First-principles data

At the r²SCAN level, the Ta4Nb5 (100) surface [#139] (film thickness 19.7 Å) shows an electron work function of 3.6 eV. According to HSEsol, the (100) surface of Ta2Ni3 [P4/nmm] (7.8 Å film) has a calculated band gap of 0.0 eV. According to r2SCAN+D3(BJ), Cl incorporated on the Se sublattice (Cl_Se) in CaYSe2 [#166] (1 out of 14) has a density of states N(E) averaged over approximately EF ± 0.4 eV of 0.363 states/eV per atom. According to r2SCAN+rVV10, neutral Mn on the Ge site (Mn_Ge) in YMnGeO5 [#2] (periodic cell with 32 atoms) has a total spin magnetic moment of the cell of 5 Bohr magnetons and a max. atomic spin moment ms of 3.395 Bohr magnetons. According to HSE, the CoNiCu3 (11-20) surface [#160] (film thickness 5.0 Å) (remark: doubtful: it includes the strain energy of another functional's geometry) has a surface energy γ of 1.6 J/m². At the GGA-PBEsol level, ScCuSSe [C2/m] (remark: without LO-TO splitting) shows a highest-frequency Γ mode without LO–TO splitting of 311 cm^-1. According to HSE12s, Ti2NbGe [#11] has a V/N of 16 A^3/atom. At the r²SCAN level, the ScGaN2 (010) surface [#12] (film thickness 6.2 Å) (remark: doubtful: the cells may differ in a second way, such as a distortion that only some of them made, so their differences needn't come from the stated change) shows a conduction band minimum below the vacuum level of 3.1 eV. At the BEEF-vdW level, Nb12Ga6B5C [#162] (remark: doubtful) shows an energy relative to the composition-weighted average of Nb2GaC and Nb2GaB in their P63/mmc forms of -9.212 meV atom⁻¹. According to r2SCAN+SOC, Sb incorporated on the Si sublattice (Sb_Si) in NbNi9Si2 [#123] (1 out of 8) (remark: doubtful: it includes the strain energy of another functional's geometry) has an energy of substitution of 1.7 eV. At the SevenNet-l3i5 (machine-learned potential) level, a neutral Cu monovacancy (V_Cu) (site 1 of 5) in Cu5Si [#8] (36-atom simulation cell, Cu-rich chemical potentials) shows a formation energy of 0.7 eV. At the HSE level, Ga incorporated on the Sb sublattice (Ga_Sb) (11-fold site) in Li2Sb [#190] (1 out of 12) (remark: doubtful: the moment doesn't fit the electron count, so bands are partly filled on this k-mesh) shows a calculated energy of the lowest unoccupied state relative to the highest occupied state of 0.000 eV, a total spin magnetic moment of the cell of 1.5 Bohr magnetons and a max. atomic spin moment ms of 0.269 Bohr magnetons. At the HSE06@PBE level, the (010) surface of Ga2AlPAs2 [Imm2] (4.0 Å film) shows a calculated band gap of 2.5 eV. At the r²SCAN level, the Nb5S4 (101) surface [#87] (film thickness 9.3 Å) shows a surface energy γ of 1.5 J/m². At the HSE level, neutral Bi on the Co site (Bi_Co) in La2CoZnBi [#123] (periodic cell with 30 atoms) shows a density of states N(E) averaged over approximately EF ± 0.4 eV of 0.302 states/eV per atom. According to r²SCAN, Zn substituting for Cu (next to 6 Cu and 6 Ti) in TiCuAl2 [R-3m] (1 in 8) (remark: doubtful: the average over energy may be far from the value at the Fermi level itself, and can even change the other way) has a density of states N(E) averaged over approximately EF ± 0.4 eV of 0.705 states/eV per atom. At the r2SCAN+rVV10 level, the LiTaCoGa (110) surface [#216] (film thickness 10.3 Å) shows a calculated band gap of 0.0 eV. According to PBEsol+DMFT, Si substituting for Ge in YNi2GeP [I4mm] (1 in 5) has a largest lasting magnetic moment of any d shell in the paramagnetic regime of 0.055 Bohr magnetons and a maximum equal-time d-shell moment of 0.973 Bohr magnetons. At the HSE12+SOC level, a two-dimensional crystal of WMoSSe3 [#26] (2 ML) (remark: doubtful) shows an ionisation energy of 5.8 eV. According to r2SCAN-L, Ge substituting for P in Ga3AlP2Sb2 [C2] (1 in 8) (remark: doubtful: it includes the strain energy of another functional's geometry) has an energy of substitution of 1.4 eV. According to r²SCAN, WPt2 [#63] has a V/N of 15 A^3/atom. At the GGA-PBEsol level, the (10-11) surface of Cu2Sb3 [R-3c] (14.0 Å film) shows a surface energy γ of 0.7 J/m². At the r2SCAN+rVV10 level, the IrSbS (010) surface [#29] (film thickness 12.0 Å) shows a surface energy γ of 1.9 J/m². At the r²SCAN level, Hf3ZrTi2Ag6 [Cmm2] shows a mean nearest-neighbour (NN) distance of titanium for a coordination number of 14 of 3.092 Å.